First-principles data

| Compound | Space group | System | Functional | Result | measured |
|---|---|---|---|---|---|
| Sr4Se3O | Pm-3m | - | DFT-PBE | cell volume per atom 28.4 Å^3/atom | - |
| zinc blende BN | - | external pressure of 4 GPa | PBEsol on HSE06 bands with spin–orbit coupling | isotropic average of the electron mobility at T = 300 K 1234 cm²/(V s); one-third of the trace of the hole mobility tensor at 300 K 370.2 cm²/(V s) | BN (cubic, F-43m) at ambient pressure: hole mobility = 500 cm²/(V s) (300 K); BN (zincblende, F-43m): electron mobility = 200 cm²/(V s) (n-type, highest achieved, donor density 6e16 cm-3) |